First-principles data

formula	case	method	remark	result
substrate-free ZrO$_2$ film with a thickness of 6 cation layers, cut parallel to the (001) plane of the polar Pca21 crystal	unpassivated film, in-plane lattice biaxially strained by +1.5%, c is the polar axis, surface names follow its pre-relaxation polarization	HSE06 on r²SCAN+rVV10 geometries	not checked against measurements; the film left that phase as it relaxed, and what it became depends on the search; the k-mesh can miss a band edge	ionization energy I at the face with positive polarization charge 8.31 eV; ionization energy of the negative polar surface 8.31 eV; electron affinity χ of the positively poled surface 3.25 eV; P− surface electron affinity 3.25 eV; computed band gap E$_g$ (counting any surface states) 5.06 eV
substrate-free Hf$_{0.5}$Zr$_{0.5}$O$_2$ film with a thickness of 6 cation layers, cut parallel to the (100) plane of the polar Pca21 crystal	polarization along c, alternating Hf and Zr planes, 1 O replaced by NH per 26 Å² cell on each surface	one-shot HSE06 on r²SCAN+rVV10 orbitals and geometries	this method missed its lab check; sensitive to the arrangement of H; the k-mesh can miss a band edge	ionization energy from the bulk VBM at the positive polar surface 7.47 eV; ionization energy from the bulk VBM at the negative polar surface 7.69 eV
vacuum-separated HfO$_2$ ($\bar{1}$01) slab containing 8 cation layers and constructed from the monoclinic structure (space group P21/c)	clean slab	one-shot HSE06 on r²SCAN+rVV10 orbitals and geometries	this method missed its lab check; the k-mesh can miss a band edge	IP (bulk VBM, average of both sides) 7.79 eV